When a neutral Au vacancy (next to 6 Au and 8 Mg) in Mg4Au3Ge (P4/mmm) (32-atom cell, from the pure elements) is calculated with DFT-PBEsol, the formation energy is 1.1 eV.
We ran MACE-MPA-0 (machine-learned potential) on PdAg4Sn (C2/m) and found that its lowest optical phonon at the zone centre (negative if imaginary) is 61.67 cm⁻¹.